Calculated properties

Within hybrid DFT (HSE06), ordered Mg0.25Hg0.75Te(110) surface (P-43m) (MgHgTe2 termination above Hg2Te2, from the bulk band edges) is found to have an electron affinity of 4.71 eV.
The (010) surface plane of chromium(II) orthosilicate (Cr2SiO4) (Fddd) (CrO2 termination above Si, from the bulk band edges) was studied in hybrid DFT (HSE06), where its electron affinity equals 2.79 eV.